First-principles data

Task: estimate the HSE06 result for monoclinic Ca$_{2}$AlBiO$_{6}$(010) surface in P2$_{1}$/c (8.4 Å film).
Answer: calculated minimum vertical band gap 1.964 eV

Task: estimate the r²SCAN+rVV10 result for the (001) surface of KFeCl4 in P21/c (4.9 Å film) (remark: doubtful: it includes the strain energy of another functional's geometry).
Answer: surface formation energy 0.12 J/m²

Q: What does PBEsol give for orthorhombic InPd$_{4}$BiSb$_{2}$ in Imm2?
A: The formation energy is -0.42 eV per atom.

Q: What does r²SCAN+SOC give for a neutral Ba vacancy in tetragonal Ba$_{2}$Au$_{4}$Ga$_{3}$Sn in P$\bar{4}$m2 (30-atom cell)?
A: The near-Fermi-level density of states (DOS, window half-width ≈ 0.4 eV) is 0.431 states/eV per atom.

Task: estimate the evGW@r²SCAN result for Li3PS4 in Pmn21.
Answer: calculated maximum gap around the Fermi energy 5.536 eV and calculated HOMO-LUMO energy gap ΔE$_{HL}$ 5.536 eV

Task: estimate the r²SCAN result for a Bi atom occupying a Sc lattice site in orthorhombic SrSc$_{2}$O$_{4}$ in Cmcm (1 in 12).
Answer: substitution energy E$_{sub}$ 7.16 eV

Q: What does r²SCAN give for orthorhombic TiCu$_{3}$Ag$_{5}$ in Imm2?
A: The average nearest-neighbor distance around Ag (CN = 12) is 2.807 angstrom.

Task: estimate the r²SCAN result for the (010) surface of HfGa2 in Cmmm (12.7 Å film).
Answer: work function Φ 3.95 eV